{"formula": "Pd2NiSi6 (palladium nickel silicide)", "sg": "#164", "xc": "LDA", "electronic DOS in a window of about ±0.2 eV centered on the Fermi energy [states/eV per atom]": 0.325}
{"formula": "Zr-Pt-Zn compound ZrPt2Zn", "sg": "#225", "xc": "optB88-vdW", "electronic DOS in a window of about ±0.2 eV centered on the Fermi energy [states/eV per atom]": 0.517, "mean Fermi speed [10⁵ m/s]": 6.739}
{"formula": "Nb3B2 (niobium boride)", "sg": "#127", "xc": "PBEsol", "electronic DOS in a window of about ±0.2 eV centered on the Fermi energy [states/eV per atom]": 0.284}
{"formula": "HfRhSi2 (hafnium rhodium silicide)", "sg": "#31", "xc": "TM", "electronic DOS in a window of about ±0.2 eV centered on the Fermi energy [states/eV per atom]": 0.379}
{"formula": "Sr-Cd compound SrCd4", "sg": "#139", "xc": "r2SCAN", "electronic DOS in a window of about ±0.2 eV centered on the Fermi energy [states/eV per atom]": 0.505}
{"formula": "TaCu", "sg": "Cmcm", "case": "on the lattice of TaIr", "xc": "LDA", "electronic DOS in a window of about ±0.2 eV centered on the Fermi energy [states/eV per atom]": 1.073, "mean Fermi speed [10⁵ m/s]": 2.438}
{"formula": "Si7C", "sg": "#115", "xc": "r2SCAN+D3(BJ)", "electronic DOS in a window of about ±0.2 eV centered on the Fermi energy [states/eV per atom]": 0.025}
{"formula": "HfGaGe (hafnium gallium germanide)", "sg": "#74", "xc": "r2SCAN", "electronic DOS in a window of about ±0.2 eV centered on the Fermi energy [states/eV per atom]": 0.497, "unscreened plasma energy averaged over polarisation directions [eV]": 4.719, "orientationally averaged ρλ figure of merit [10⁻¹⁶ Ω m²]": 13.01}
{"formula": "Na-In-Pb compound Na2InPb", "sg": "#216", "case": "in the Na2CdPb lattice", "xc": "r2SCAN+rVV10", "electronic DOS in a window of about ±0.2 eV centered on the Fermi energy [states/eV per atom]": 0.558, "mean Fermi speed [10⁵ m/s]": 6.802}
{"formula": "SnPbGe2 (tin lead germanide)", "sg": "#26", "case": "+1.6% (001) biaxial strain", "xc": "r2SCAN+rVV10", "electronic DOS in a window of about ±0.2 eV centered on the Fermi energy [states/eV per atom]": 0.069, "strain-induced change in total energy [meV per atom]": 5.391, "average in-plane stress (σxx + σyy)/2 (tensile > 0) [GPa]": 1.784}
{"formula": "Ba-Ca-La-Cu compound BaCaLa2Cu", "sg": "#123", "xc": "mBEEF", "electronic DOS in a window of about ±0.2 eV centered on the Fermi energy [states/eV per atom]": 1.412}
{"formula": "TiAgAu", "sg": "I4mm", "xc": "PBEsol+SOC", "electronic DOS in a window of about ±0.2 eV centered on the Fermi energy [states/eV per atom]": 0.611, "highest spin moment of any atom [μB]": 0.281, "largest orbital moment magnitude on any atom [μB]": 0.028}
{"formula": "YNiAl2", "sg": "Cmcm", "xc": "HISS", "remark": "doubtful: the average over energy may be far from the value at the Fermi level itself, and can even change the other way", "electronic DOS in a window of about ±0.2 eV centered on the Fermi energy [states/eV per atom]": 0.317}
{"formula": "La-Zn-Al compound La2Zn3Al", "sg": "#8", "xc": "r2SCAN", "electronic DOS in a window of about ±0.2 eV centered on the Fermi energy [states/eV per atom]": 0.629, "unscreened plasma energy averaged over polarisation directions [eV]": 3.228, "orientationally averaged ρλ figure of merit [10⁻¹⁶ Ω m²]": 18.92}
{"formula": "Au-Sn compound Au2Sn", "sg": "#140", "xc": "LDA", "remark": "doubtful", "electronic DOS in a window of about ±0.2 eV centered on the Fermi energy [states/eV per atom]": 0.334}
{"formula": "Ni-Pt-Fe compound NiPt5Fe2", "sg": "#139", "case": "-2.4% (001) biaxial strain", "xc": "r2SCAN", "electronic DOS in a window of about ±0.2 eV centered on the Fermi energy [states/eV per atom]": 0.668, "spin polarization near the Fermi level [%]": -39.80, "highest spin moment of any atom [μB]": 3.504, "strain-induced change in total energy [meV per atom]": 17.10, "average in-plane stress (σxx + σyy)/2 (tensile > 0) [GPa]": -8.497}
{"formula": "Sc-Ru-Cd compound Sc2RuCd2", "sg": "#139", "case": "in the Sc2RuZn2 lattice", "xc": "r2SCAN+SOC", "electronic DOS in a window of about ±0.2 eV centered on the Fermi energy [states/eV per atom]": 0.354}
{"formula": "HgInPTe", "sg": "#160", "case": "-1.5% (10-10) biaxial strain", "xc": "SCAN+rVV10", "electronic DOS in a window of about ±0.2 eV centered on the Fermi energy [states/eV per atom]": 0.028}
{"formula": "ordered Al0.5Ga0.5", "sg": "#187", "xc": "HSE03", "electronic DOS in a window of about ±0.2 eV centered on the Fermi energy [states/eV per atom]": 0.380}
{"formula": "Sm-Ir-Sn compound SmIr2Sn2", "sg": "#139", "xc": "HSEsol", "electronic DOS in a window of about ±0.2 eV centered on the Fermi energy [states/eV per atom]": 0.318, "spin polarization near the Fermi level [%]": 25.47, "highest spin moment of any atom [μB]": 5.886}
{"formula": "Cd-Y-Ag compound CdY2Ag", "sg": "#123", "case": "+2.4% (001) biaxial strain", "xc": "rSCAN", "electronic DOS in a window of about ±0.2 eV centered on the Fermi energy [states/eV per atom]": 0.723, "mean Fermi speed [10⁵ m/s]": 4.083}
{"formula": "Ca-Pt-Ga compound CaPtGa", "sg": "#194", "xc": "PBEsol+SOC", "electronic DOS in a window of about ±0.2 eV centered on the Fermi energy [states/eV per atom]": 0.600}
{"formula": "Cu2Ni3Sn2", "sg": "R-3m", "xc": "HSE06", "electronic DOS in a window of about ±0.2 eV centered on the Fermi energy [states/eV per atom]": 0.364}
{"formula": "Sr-Pt-Pd compound Sr2PtPd3", "sg": "#166", "xc": "PBEsol", "electronic DOS in a window of about ±0.2 eV centered on the Fermi energy [states/eV per atom]": 0.557}
{"formula": "Ti4CN2O", "sg": "P2/m", "xc": "revTPSS", "electronic DOS in a window of about ±0.2 eV centered on the Fermi energy [states/eV per atom]": 0.371}
{"formula": "CaNiCuSi2 (calcium nickel copper silicide)", "sg": "#119", "xc": "MS-B86bl", "electronic DOS in a window of about ±0.2 eV centered on the Fermi energy [states/eV per atom]": 0.481}
{"formula": "CaZrCo2", "sg": "P4/mmm", "xc": "LDA", "remark": "doubtful", "electronic DOS in a window of about ±0.2 eV centered on the Fermi energy [states/eV per atom]": 0.757, "mean Fermi speed [10⁵ m/s]": 2.175}
{"formula": "CoNiGeSi", "sg": "#31", "xc": "HSE03+SOC", "remark": "doubtful", "electronic DOS in a window of about ±0.2 eV centered on the Fermi energy [states/eV per atom]": 0.199}
{"formula": "La2GaZn2Ge (lanthanum gallium zinc germanide)", "sg": "#187", "xc": "HSEsol+SOC", "electronic DOS in a window of about ±0.2 eV centered on the Fermi energy [states/eV per atom]": 0.763}
{"formula": "CuGeP2", "sg": "#122", "case": "biaxially strained by +2% in the (001) plane, cell otherwise fixed", "xc": "LDA", "electronic DOS in a window of about ±0.2 eV centered on the Fermi energy [states/eV per atom]": 0.491, "strain-induced change in total energy [meV per atom]": 8.610, "average in-plane stress (σxx + σyy)/2 (tensile > 0) [GPa]": 3.806}
{"formula": "Lu3As2S", "sg": "#164", "case": "in the Sc3As2S lattice", "xc": "r2SCAN", "electronic DOS in a window of about ±0.2 eV centered on the Fermi energy [states/eV per atom]": 0.208, "unscreened plasma energy averaged over polarisation directions [eV]": 4.748, "ħω_p,ab [eV]": 4.967, "intraband plasma frequency ωp (E ∥ c) [eV]": 4.279, "orientationally averaged ρλ figure of merit [10⁻¹⁶ Ω m²]": 19.81, "ab-plane ρ × λ [10⁻¹⁶ Ω m²]": 18.17}
{"formula": "ScNiSn", "sg": "F-43m", "xc": "r2SCAN", "electronic DOS in a window of about ±0.2 eV centered on the Fermi energy [states/eV per atom]": 0.983, "mean Fermi speed [10⁵ m/s]": 3.123, "VRH shear modulus G [GPa]": 47.33, "E_VRH [GPa]": 123.2, "elastic tensor component C11 [GPa]": 187.9, "elastic tensor component C12 [GPa]": 61.41}